beta-silicon nitride, nitrogen on the silicon site (NSi), charge 0, spin 1/2, about C1 symmetry, nucleus: Si with 4 N at 1.72 to 1.79 Å, 2.76 Å from the atom with the most spin by HSE06 hybrid DFT (remark: the isotropic part lacks core polarization) => eigenvalue of A(²⁹Si) closest to zero -2.54 MHz, median-magnitude eigenvalue of A(²⁹Si) -3.25 MHz, ²⁹Si HF tensor principal value Aii (largest in magnitude) -7.41 MHz
CH3N(CH3)CHC(CH2)O adsorbed on Ni-terminated δ-Ni2Si(100) (axes b < a < c) by r²SCAN+rVV10//rev-vdW-DF2 (remark: the same calculation in rev-vdW-DF2 missed its lab check) => E_form using CH4, H2O, NH3 and H2 gases as references 4.70 eV
gaseous HfCl2(NEt2), name: dichloro(diethylamido)hafnium by B2GP-PLYP-D3(BJ)//ωB97X-D3(BJ) (remark: not checked against measurements) => first vertical ionization energy 6.83 eV, adiabatic IP (cation undergoes rearrangement) 6.26 eV, E(neutral) − E(anion) with both at the neutral equilibrium geometry 0.76 eV, adiabatic electron affinity 0.84 eV, anion VDE 1.03 eV
interface model of orthorhombic Hf0.5Zr0.5O2(100) on a-SiO2, O atom (bonded to 2 Si at 1.67 to 1.70 Å, 1 Zr at 2.48 Å and 1 Hf at 2.53 Å; 0.3 Å into the amorphous SiO2 from the interface) in a stack by PBEsol ΔSCF on HSE06 geometries (remark: atoms' shifts narrowly missed their lab check; one small model of the interface; the alloy is an ordered stand-in; includes this model's interface dipole) => O 1s core-level shift relative to the mean binding energy inside orthorhombic Hf0.5Zr0.5O2 2.43 eV, initial-state part of the O 1s shift (relative to the mean line inside the orthorhombic Hf0.5Zr0.5O2) 1.43 eV, final-state (screening) part of the O 1s shift (relative to the mean line inside the orthorhombic Hf0.5Zr0.5O2) 1.00 eV
bare Cu(111) vs. methylated a-SiO2 as a SiOCH model (2.8 nm⁻² Si-CH3, 1.4 nm⁻² OH), initial uptake of dicarbonyl(cyclopentadienyl)(ethyl)ruthenium after the inhibitor (dimethylamino)trimethylsilane (100 Pa; a full layer wherever it stays), P_prec = 10 Pa by transition-state theory on r²SCAN+rVV10 (no better than guessing on published processes) (remark: this method missed its lab check on sticking probabilities; first steps on ideal surfaces, not a film's selectivity; one patch of a glass that a learned potential made; the limits are for a further step that takes 1 s or no time; the slab may have a lower form; this approach missed its lab check on selectivity; uptake on Cu(111) may be too low) => lower bound on the base-10 logarithm of the uptake rate on Cu(111) relative to SiOCH at 150 °C 15.1, lower bound on the base-10 logarithm of the uptake rate on Cu(111) relative to SiOCH at 250 °C 9.2, lower bound on the base-10 logarithm of the uptake rate on Cu(111) relative to SiOCH at 350 °C 7.4, upper bound of log_10(r_Cu(111)/r_SiOCH), r = uptake rate, at 150 °C 19.8, upper bound of log_10(r_Cu(111)/r_SiOCH), r = uptake rate, at 250 °C 16.2, upper bound of log_10(r_Cu(111)/r_SiOCH), r = uptake rate, at 350 °C 13.7
aqueous cleavage of the Si-O bond of SiF-O at a corner of the cage Si4O6, whose other corners bear H (a cluster model of SiO2) by H3PO4, extra explicit waters: 3, etchant: 1 M, mechanism: associative by r²SCAN-D4/SMD//B3LYP-D4 (remark: this method missed its lab check) => ΔG‡ at 25 °C (maximum rise in G from the reactants or any prior minimum) 32.5 kJ mol⁻¹, log10 of the Eyring rate constant per bond (s⁻¹) at 25 °C and 1 M etchant 7.1
polar orthorhombic (Pca21) HfO2 with Al on 12.5% of the cation sites, Ti on 6.25% of the cation sites and compensating vacancies on 3.12% of the O sites, stress-free, one quasi-random Hf26Al4Ti2O62 cell, uniform polarization reversal with oxygen crossing the cation planes, through Pbcm by DFT (PBEsol) (remark: not checked against measurements; the polar phase is strongly distorted) => barrier height for polarization switching 162.8 meV per formula unit, energy offset of the reversed-polarization state from the starting state, without dopant migration 34.1 meV per formula unit, ferroelectric polarization Ps along c, half of the total reversal 2P_s 83.4 μC cm⁻²
activated complex of the gas-phase reaction in which Si2H6 silylates Al(CH3)3 to yield Al(SiH3)(CH3)2 and SiH3CH3, S = 0 pathway by ωB97X-D3(BJ) => r_Si–C (forming bond) 2.17 angstrom, Mayer bond order of the forming Si-C bond 0.60
W(110) with adsorbed WOBr by optB88-vdW//rev-vdW-DF2 (remark: the same calculation in rev-vdW-DF2 missed its lab check) => Ead (negative = bound) -6.65 eV, formation energy w.r.t. W(s) + HBr(g) + H2O(g) + H2(g) -2.92 eV
amorphous Al2O3 with 7.2 OH per 100 Å² of surface, reaction O-H* + Hf(MeCp)2Me(OMe) → O-Hf(MeCp)2(OMe)* + CH4 (Hf(MeCp)2Me(OMe) = methoxo(methyl)bis(methylcyclopentadienyl)hafnium), 10 Pa gas pressure, 2.22 nm² cell by transition-state theory on r²SCAN+rVV10 (remark: this method missed its lab check on sticking probabilities; includes a rearrangement of the surface; one patch of a glass that a learned potential made; the slab has a lower form) => log₁₀ of the net reaction rate per surface site (s⁻¹) at 150 °C, side reactions ignored 3.5, log₁₀ of the net reaction rate per surface site (s⁻¹) at 250 °C, side reactions ignored 1.8, log₁₀ of the net reaction rate per surface site (s⁻¹) at 350 °C, side reactions ignored 0.6, log₁₀ of the net reaction rate per surface site (s⁻¹) at 450 °C, side reactions ignored -0.2
c-indium oxide, tantalum replacing indium (TaIn), C2 site of the In sublattice, net charge +2, 1x10^20 defects per cm^3, ignoring scattering by free electrons and holes by r²SCAN + T-matrix and Boltzmann transport (remark: this method missed its lab check on dopants that give free carriers) => κL (300 K, defect mass perturbation only) 12.8 W/m·K
gaseous Ni(C14H23)2 (C14H23 has SMILES CC(C)c1cc(C(C)C)c(C(C)C)[cH-]1), from the crystal with space group P-1, 1 formula unit per primitive cell by r²SCAN on an unrelaxed geometry taken from a crystal => energy of the S = 0 state relative to the S = 1 state 91 kJ/mol
fully strained (unrelaxed in-plane) epitaxial Re layer on Cu(110) by r²SCAN+rVV10 => coherency strain relative to fcc (110) with the same volume per atom (tensile positive) -8.2 %
(CH3)2NNH2 on Rh(111) with 6.0 preadsorbed N atoms per nm², 1.01 nm² surface supercell by r²SCAN+rVV10//rev-vdW-DF2 (remark: the same calculation in rev-vdW-DF2 missed its lab check on clean surfaces; the layer has a lower arrangement that the search missed; the slab's lower magnetic state isn't used) => Ead (negative = bound) -2.01 eV, change in adsorption energy relative to the clean surface (positive = weaker binding) -0.02 eV
amorphous In-Ga-Zn oxide (In:Ga:Zn = 1:1:4), O atom (neighbours Zn at 1.93 Å (which has 4 O), Zn at 1.95 Å (4 O), Zn at 1.99 Å (4 O), Zn at 2.03 Å (3 O); 2.96 Å from the defect) at an O vacancy (charge 0; the missing O was bonded to 1 In, 1 Ga and 1 Zn; nearest metals In at 1.1 Å, Zn at 1.8 Å, Ga at 2.9 Å, Zn at 3.1 Å and Zn at 3.3 Å), 1 eV broadening, energy scale calibrated to ZnO's measured peak by LAK with a full core hole on r²SCAN geometries (remark: not checked against measurements; a learned potential made the glass) => O K-edge absorption intensity at the top of peak 1 of 2 (as a cross section) 1.03 Mb, oxygen K-edge photoabsorption cross section at peak 2 of 2 0.38 Mb
GaAs (gallium arsenide) in No. 216, tin on a gallium site at an antiphase domain boundary lying on (110), with an in-plane translation away from the ideal structure, q = +1 by r2SCAN meta-GGA (remark: not checked against measurements) => ΔE_seg (site adjacent to the fault plane, nearest position, negative = segregation favored) -0.259 eV